Simulation summary

With HSE06 on r2SCAN geometries, we obtain for an H on metal at interstitial H (charge -1) in In-Ga-Zn oxide (amorphous, 3:1:1 metal atomic ratio) (remark: such values missed their lab check, which had only other elements; a learned potential made the glass; some sites aren't minima in HSE06; some sites include a lasting rearrangement of the glass; most sites probably have a lower form) a ²H NQCC magnitude abs(C_Q), averaged over the 8 sites where it is bonded to 1 In and 1 Zn of 0.059 MHz.
With LAK on r2SCAN geometries, we obtain for an H on metal at interstitial H (charge -1) in amorphous In-Ga-O with In:Ga = 3:1 (remark: such values missed their lab check, which had only other elements; a learned potential made the glass; some sites may ionize in a larger cell; some sites aren't minima in HSE06; some sites include a lasting rearrangement of the glass; most sites probably have a lower form) an avg. absolute ²H QCC (C_Q, 34 sites) of 0.063 MHz, a lower end of the range of ²H C_Q magnitudes at 34 sites of 0.023 MHz, a ²H nuclear quadrupole coupling constant C_Q (absolute value, maximum over 34 sites) of 0.114 MHz, a site-to-site variation in the absolute ²H quadrupole coupling constant C_Q (1σ, 34 sites) of 0.019 MHz, a mean magnitude of the nuclear quadrupole coupling constant C_Q of ²H over the 21 sites bonded to 2 In of 0.061 MHz and a ²H NQCC magnitude abs(C_Q), averaged over the 7 sites where it is bonded to 1 In and 1 Ga of 0.072 MHz.
With HSE06 on r2SCAN geometries, we obtain for a hydroxyl's H at interstitial H (charge -1; with two electrons trapped on metals) in In-Ga-Zn oxide (amorphous, 1:2:1 metal atomic ratio) (remark: such values missed their lab check, which had only other elements; a learned potential made the glass; some sites may ionize in a larger cell; most sites include a lasting rearrangement of the glass; most sites are probably less stable than at charge +1) an avg. absolute ²H QCC (C_Q, 33 sites) of 0.254 MHz, a lower end of the range of ²H C_Q magnitudes at 33 sites of 0.151 MHz, a ²H nuclear quadrupole coupling constant C_Q (absolute value, maximum over 33 sites) of 0.304 MHz, a site-to-site variation in the absolute ²H quadrupole coupling constant C_Q (1σ, 33 sites) of 0.046 MHz, an average of abs(C_Q) for hydrogen-2 over the 4 sites where the O it is bound to is bonded to 2 Ga of 0.279 MHz and a ²H C_Q magnitude (mean of the 5 sites on O bonded to 1 Ga and 1 Zn) of 0.266 MHz.
With HSE06 on r2SCAN geometries, we obtain for an H on metal at an O vacancy holding two H (charge 0) in amorphous In-Ga-O with In:Ga = 1:1 (remark: such values missed their lab check, which had only other elements; a learned potential made the glass; some sites include a lasting rearrangement of the glass) an avg. absolute ²H QCC (C_Q, 16 sites) of 0.065 MHz, a lower end of the range of ²H C_Q magnitudes at 16 sites of 0.029 MHz, a ²H nuclear quadrupole coupling constant C_Q (absolute value, maximum over 16 sites) of 0.102 MHz, a site-to-site variation in the absolute ²H quadrupole coupling constant C_Q (1σ, 16 sites) of 0.020 MHz, a mean magnitude of the nuclear quadrupole coupling constant C_Q of ²H over the 4 sites bonded to 2 In of 0.045 MHz and a ²H NQCC magnitude abs(C_Q), averaged over the 5 sites where it is bonded to 1 In and 1 Ga of 0.070 MHz.
Calculations on an H on metal at an O vacancy holding two H (charge 0) in In-Ga-Zn oxide (amorphous, 4:2:3 metal atomic ratio) with HSE06 on r2SCAN geometries (remark: such values missed their lab check, which had only other elements; a learned potential made the glass) yield an avg. absolute ²H QCC (C_Q, 12 sites) of 0.061 MHz, a lower end of the range of ²H C_Q magnitudes at 12 sites of 0.034 MHz, a ²H nuclear quadrupole coupling constant C_Q (absolute value, maximum over 12 sites) of 0.095 MHz and a site-to-site variation in the absolute ²H quadrupole coupling constant C_Q (1σ, 12 sites) of 0.019 MHz.